Calculated properties

fluorinated (-111) facet of m-HfO2 (θ_F = 18.3 nm⁻²), surface F atom (bonded to Hf; 0.5 Å below the adsorbate-free surface's top heavy atom) beside intact adsorbed CF3COOH, adsorption density 0.76 nm⁻² / r2SCAN on r2SCAN+rVV10 geometries (remark: the surface is metastable, as it has a lower form; a bond of the surface opens) / Bader charge of F (ground state) -0.68 e / Bader charge of F (with the core hole, counting its charge) 0.04 e
clean Rh(100) surface after uptake of 7.0 S atoms/nm², A = 1.15 nm² per surface cell / rev-vdW-DF2//r2SCAN+rVV10 (remark: its electronic state is in doubt; r2SCAN+rVV10 missed its lab check on level shifts; r2SCAN+rVV10's magnetism here may be an artefact) / work function 5.23 eV / change in work function from the unmodified surface -0.15 eV
zinc-blende CdS, Bi at the S position (BiS) / DD-RSH-CAM / distance from the Bi atom to its nearest neighbour, S (charge +5) 2.54 Å / displacement of the Bi atom from the lattice site (charge +5) 1.97 Å / distance from the Bi atom to its nearest neighbour, S (charge +3) 2.62 Å / displacement of the Bi atom from the lattice site (charge +3) 1.46 Å / distance from the Bi atom to its nearest neighbour, Cd (charge +1) 2.83 Å / displacement of the Bi atom from the lattice site (charge +1) 0.04 Å
the reaction CH2OH* → HCHO* + H* on Al/Cu-terminated η2-CuAl(001) (axes b < c < a) / harmonic transition-state theory on rev-vdW-DF2 (remark: this method missed its lab check on barriers) / log10 of the forward rate constant in s⁻¹ (200 °C) 8.2 / log10 of the forward rate constant in s⁻¹ (300 °C) 9.1 / log10 of the forward rate constant in s⁻¹ (400 °C) 9.7 / log10 of the backward rate constant in s⁻¹ (300 °C, per site at unit coverages) 4.1
polar orthorhombic (Pca21) HfO2 with Sr on 6.25% of the cation sites and compensating vacancies on 3.12% of the O sites, ε_xx = ε_yy = 0% referred to the polar phase's (111) plane, this phase's own lowest-energy orientation, one SQS realization, Hf30Sr2O62 / r2SCAN+rVV10 / effective coordination number of Sr 6.1 / mean bond length of Sr 2.446 Å / effective coordination number of Hf 6.5 / mean bond length of Hf 2.124 Å / effective coordination number of O 3.3 / mean bond length of O 2.127 Å
Pd on Ru's site in amorphous Ru50Zr50, mean over sites / r2SCAN meta-GGA (remark: a learned potential made the glass) / Bader charge of Pd -1.34 e / Bader volume of Pd 21.5 Å³ / magnetic moment of Pd 0 μB / distance from Pd to its nearest atom 2.72 Å
Pmc2₁ MgZnO2 with an Mo-for-Zn substitution level of 3.12% (6.6×10²⁰ cm⁻³), ordered alloy, periodic array of neutral dopants, at the undoped r2SCAN lattice, site symmetry 1, no spin-orbit coupling / LAK on r2SCAN geometries (remark: the same calculation in HSE06 missed its lab check; another form is close in energy, and other methods may prefer it) / calculated change in the band gap (undoped host with as many electrons in jellium) -0.004 eV / rise of the absorption edge (undoped host with as many electrons in jellium) 0.742 eV / optical effective mass (undoped host with as many electrons in jellium) 0.440 m_e / unscreened plasma energy (undoped host with as many electrons in jellium) 1.44 eV
an O vacancy with added 2 F near the interface of SiO2 on the polar faces of 4H-SiC, 0.7 Å into the amorphous SiO2 from interface 2, the C face, (000-1), of 4H-SiC against SiO2 / r2SCAN meta-GGA (remark: one site in one model; its depth differs with its charge; not checked against measurements) / binding energy (positive if bound) relative to 2 free F atoms (charge -1 before and after) 10.24 eV / binding energy (positive if bound) relative to 2 free F atoms (Fermi level at the CBM of 4H-SiC) 9.97 eV
amorphous phase of In-Ga-Zn-O with 4:1:1 cation stoichiometry, Ga atom (neighbours O at 1.82, 1.84, 1.85 and 1.88 Å; nearest metal In at 3.09 Å), sample 5, generated by quenching, no defect introduced / r2SCAN ΔSCF (remark: not checked against measurements; a learned potential made the glass) / core-level Ga 2p binding-energy shift (relative to its element's mean in the defect-free film) 0.08 eV
HCOOH(ads) → CHOH(ads) + O(ads) on Mo(321) at a (CH3)3CN precoverage of 3.0 nm⁻², lateral cell area: 1.67 nm² / rev-vdW-DF2 (remark: this method missed its lab check on clean surfaces' barriers; the layer rearranges into a lower form than its reference; the layer has a lower arrangement that the search missed; counts from the reactant's rearranged layer; the search may have missed a lower arrangement of the layer) / activation barrier from the adsorbed reactant 0.33 eV / reverse activation barrier from the separately adsorbed products 1.53 eV
amorphous ternary oxide containing gallium and zinc in a mole ratio of 1 to 2, Zn atom (bonded to 4 O; 4.00 Å from the defect) at an O vacancy holding one H (charge -1; as H on metal; the missing O was bonded to 1 Ga and 2 Zn; nearest metals Zn at 1.4 Å, Ga at 1.6 Å, Zn at 2.3 Å, Zn at 3.2 Å and Zn at 3.3 Å) / LAK on r2SCAN geometries (remark: such values missed their lab check; a learned potential made the glass; metals trap two of the electrons, and in HSE06 such forms are almost never as stable as charge +1) / quadrupole coupling C_Q of ⁶⁷Zn 18.7 MHz
BP (F-43m) with 3.12% of the B atoms replaced by Ge (1.3×10²¹ cm⁻³), neutral dopants in a periodic supercell, undoped r2SCAN lattice parameters, without SOC / LAK on r2SCAN geometries (remark: not checked against measurements) / shift of the valence band edge on doping (aligned at the host's cores) -0.028 eV / spectral weight kept by the valence band edge 99 % / share of the valence band edge on Ge 2.0 % / shift of the conduction band edge on doping (aligned at the host's cores) -0.126 eV / spectral weight kept by the conduction band edge 97 % / share of the conduction band edge on Ge 4.6 %
theta-Al2O3 (C2/m), Mg on Al's site next to N on O's site, charge +1, spin 1/2, on the O site with 3 Al at a mean 1.83 Å and the Al site with 6 O at a mean 1.93 Å, about C1 symmetry, nucleus: Mg with 5 O at 1.94 to 2.08 Å, part of the defect, 2.75 Å from the atom with the most spin / DD-PBE0 on HSE06 geometries (remark: the isotropic part lacks core polarization) / isotropic ²⁵Mg hyperfine coupling a 0.18 MHz / axial ²⁵Mg hyperfine coupling b (A∥ = a + 2b) -0.33 MHz
the gas-phase dissociative electron attachment e⁻ + PtCl2(cod) → PtCl2⁻ + cod, cod: 1,5-cyclooctadiene / ωB97M-V//ωB97X-D3(BJ) (remark: not checked against measurements; far from the other functionals) / thermochemical threshold energy at 0 K -0.29 eV
aqueous oxidation of the Ge-Si bond of Ge(OH)-Si at a corner of a ten-atom cage cut from silicon and capped with H, as on a (111) face, with Si elsewhere (a cluster model of SiGe) by H2O2, multistep oxidation in 1 M etchant with 3 extra explicit solvent waters / ωB97M-V/C-PCM//B3LYP-D4 (remark: this method missed its lab check; the change with temperature is unreliable; ωB97M-V's barriers for Ge and SiGe are far above those from measured etch rates) / log10 of the Eyring rate per bond in s⁻¹ (80 °C, 1 mol/L of etchant) -1.3
wurtzite GaN, As at the N position complexed with Zn at the Ga position (AsN–ZnGa), charge 0, spin 1/2, about Cs symmetry, nucleus: Ga with 3 N at 1.92 to 1.94 Å and 1 As at 2.28 Å, 2.28 Å from the atom with the most spin, mean of 2 alike / PBEsol on HSE06 geometries / quadrupole coupling eQVzz/h of ⁶⁹Ga 10.3 MHz / net spin on the atom (in its Voronoi cell) 0.015 electrons
amorphous In-Zn oxide (In:Zn = 1:1), O atom (of a hydroxyl; neighbours In at 2.07 Å (which has 5 O), In at 2.30 Å (6 O), In at 2.47 Å (6 O); H at 1.010 Å; 1.01 Å from the defect) at interstitial H (charge +1; as a hydroxyl; nearest metals In at 2.6 Å, Zn at 2.6 Å, In at 2.6 Å, In at 2.7 Å and In at 3.2 Å), 1 eV broadening, energy scale calibrated to ZnO's measured peak / r2SCAN with half a core hole (remark: not checked against measurements; a learned potential made the glass) / peak cross-section of the O K-edge absorption (1st of 2 peaks) 0.84 Mb / peak cross-section of the O K-edge absorption (2nd of 2 peaks) 1.27 Mb
amorphous phase of In-Ga-Zn-O with 3:1:1 cation stoichiometry, O atom (neighbours Zn at 2.01 Å (which has 4 O), In at 2.12 Å (5 O), In at 2.15 Å (5 O), In at 2.18 Å (5 O)), quenched sample no. 6, free of defects, convolved with a 1 eV broadening function, energies calibrated on the observed peak of ZnO / LAK with a full core hole on r2SCAN geometries (remark: not checked against measurements; a learned potential made the glass) / peak cross-section of the O K-edge absorption (1st of 2 peaks) 1.22 Mb / peak cross-section of the O K-edge absorption (2nd of 2 peaks) 0.64 Mb
α-AlF3(11-20), reaction Al* + F* + HBr(g) → AlBr* + HF(g) at a top Al atom (originally bonded to 5 F), 1.39 nm² cell / ωB97M-V//r2SCAN+rVV10 (remark: not checked against measurements) / reaction energy of the ligand's uptake 0.23 eV
the reaction CCHCHCHC* → CHCHCHC* + C* on Ir(111) precovered with 3.9 N per nm², 1.03 nm² cell / harmonic transition-state theory on r2SCAN+rVV10//rev-vdW-DF2 (remark: the same calculation in rev-vdW-DF2 missed its lab check on clean surfaces' barriers; the barrier may be too high, as the path starts above the reactants' lowest state; the saddle has no imaginary mode on a rigid slab; the layer rearranges into a higher form than its reference, and a lower one may exist) / log10 of the forward rate constant in s⁻¹ (200 °C) -6.9 / log10 of the forward rate constant in s⁻¹ (300 °C) -3.5 / log10 of the forward rate constant in s⁻¹ (400 °C) -1.1 / log10 of the backward rate constant in s⁻¹ (300 °C, per site at unit coverages) 6.2
CH3CHCH2/D0_23-ZrAl3(110) (Al-terminated) / rev-vdW-DF2 (remark: this method missed its lab check) / adsorption energy (negative if bound) -0.94 eV / formation energy (against CH4(g) and H2(g)) 1.89 eV
BAs (F-43m), Zr on B's site at the coherent twin boundary on (111), rotational twin, +1 charge state, energy zero at its bulk site on the lower-energy side of the polar interface / r2SCAN (VASP) (remark: not checked against measurements; uncertain by about 0.005 eV from the potential step across the fault) / site energy (1.1 Å from the fault's middle towards the anion face, in hexagonal stacking) 0.195 eV / site energy (1.7 Å from the fault's middle towards the cation face, in cubic stacking) -0.095 eV / site energy (3.8 Å from the fault's middle towards the anion face, in cubic stacking) 0.088 eV / site energy (4.5 Å from the fault's middle towards the cation face, in cubic stacking) 0.048 eV / site energy (6.6 Å from the fault's middle towards the anion face, in cubic stacking) 0.005 eV
bare InP(110) following bromine adsorption, 16.3 × 10¹⁴ cm⁻² Br added, A = 1.47 nm² per surface cell / r2SCAN+rVV10 (remark: a lower structure may exist; a rebuilt layer, which a real surface needn't reach; from a provisional projection) / mean ICOHP of the intact back bonds to P before the modification (lifted surface In bonded to 3 Br of the added atoms) -4.64 eV / mean ICOHP of the intact back bonds to P after the modification (lifted surface In bonded to 3 Br of the added atoms) -3.29 eV
bare In0.5Ga0.5As(110), recoil ejection of As from the surface, kick 25° from the outward normal at a random open azimuth to the As atom, which has 2 As-In and 1 As-Ga bonds to the surface and is outermost, 1.46 nm² cell at 0 K, one trajectory after a recoil of 7.719 eV / r2SCAN molecular dynamics / force pulling the As back (at 13.31 fs) 2.49 eV/Å / force pulling the As back (at 26.93 fs) 3.22 eV/Å / force pulling the As back (at 46.17 fs) 2.22 eV/Å / force pulling the As back (at 65.87 fs) 1.15 eV/Å / force pulling the As back (at 91.4 fs) 0.97 eV/Å / force pulling the As back (at 119.95 fs) 0.80 eV/Å
the gas-phase protolysis Co(tmeda)Cl2 + (CH3)2NNH2 → Co(CH3N(CH3)NH)(tmeda)Cl + HCl, tmeda: tetramethylethylenediamine / r2SCAN-D4//ωB97X-D3(BJ) (remark: the same calculation in ωB97M-V missed its lab check on transition metals' reaction enthalpies) / reaction enthalpy at 298 K 102.4 kJ/mol
diamond (C), Mg–vacancy pair (MgC–VC), charge -1, spin 3/2, about C2h symmetry, nucleus: C with 3 C at 1.50 to 1.51 Å and 1 Mg at 2.06 Å, 2.77 Å from the atom with the most spin, mean of 2 alike / r2SCAN on HSE06 geometries (remark: the ground state is unsure; in a test radical the isotropic part was over 25% off the all-electron value) / isotropic ¹³C hyperfine coupling a 29.3 MHz / axial ¹³C hyperfine coupling b (A∥ = a + 2b) 9.28 MHz
monoclinic HfO2(001) on amorphous SiO2, Si atom (bonded to 3 O at 1.56 Å; 2.3 Å from the defect's centre; 6.0 Å into the amorphous SiO2 from the interface) at an O vacancy (charge +2; 4.9 Å into the amorphous SiO2 from the interface) in a stack / HSE06 hybrid DFT (remark: one small model of the interface) / intrinsic-atomic-orbital (IAO) charge of Si (ground state) 1.92 e
4H-SiC, Au at the Si position (AuSi), 4H polytype, charge -2, spin 1/2, on the hexagonal site of Si, about Cs symmetry, nucleus: C with 4 Si at 1.87 to 1.90 Å, 4.76 Å from the atom with the most spin, mean of 2 alike / HSE06 hybrid DFT / principal ¹³C hyperfine value (smallest in size) 8.54 MHz / principal ¹³C hyperfine value (middle in size) 8.62 MHz / principal ¹³C hyperfine value (largest in size) 23.9 MHz / core-polarization part of the isotropic ¹³C hyperfine coupling -5.61 MHz
amorphous phase of In-Ga-Zn-O with 2:1:2 cation stoichiometry, 12 O atoms (those within 4 Å of the defect) at an O vacancy (charge +2; the missing O was bonded to 2 In, 1 Ga and 1 Zn; nearest metals Zn at 2.0 Å, Ga at 2.5 Å, In at 2.6 Å, In at 2.7 Å and Ga at 2.8 Å) / r2SCAN meta-GGA (remark: not checked against measurements; a learned potential made the glass; without the cell's charged background, about 0.2 eV higher per unit of positive charge) / mean initial-state O 1s binding-energy shift (relative to the same atoms without the defect) 0.24 eV
amorphous ternary oxide containing indium and gallium in a mole ratio of 1 to 5, O atom (bonded to 3 Ga at 1.81 to 2.03 Å), sample 5, generated by quenching, no defect introduced / LAK on r2SCAN geometries (remark: such values missed their lab check; a learned potential made the glass) / quadrupole coupling C_Q of ¹⁷O 4.43 MHz
structurally rearranged NH2- and NH-functionalized amorphous Si3N4 that has adsorbed 0.9 HCl molecules per square nanometer, A = 1.16 nm² per surface cell / r2SCAN+rVV10 (remark: a rebuilt layer, which a real surface needn't reach; one patch of a glass that a learned potential made; the starting surface has a lower form) / number of broken back bonds in the cell 2
polar o-phase (Pca21) Hf0.5Zr0.5O2 (111) film with 6 layers of metal ions and vacuum on both sides, polar axis c, Hf and Zr in alternate planes, 1×2 cell, with 2 × (OH⁻ added on the positive face and H⁺ added on the negative face), doped with 1 Si for Hf per 91 Å² cell, dopants in the outermost cation layer at the polarization's negative face / PBEsol on r2SCAN+rVV10 geometries (remark: not checked against measurements; sensitive to the arrangement of H) / change on doping in the vacuum-level step (polarization's positive face minus polarization's negative face) -0.28 eV